Calculations on a neutral silicon vacancy (VSi) (site 2 of 4) in ordered Sn<sub>0.0625</sub>Si<sub>0.4375</sub>Ge<sub>0.5</sub> (space group P-42m) (32-atom supercell, referenced to the pure elements) with PET-OMAD-S (machine-learned potential) yield a formation energy of 2.51 eV.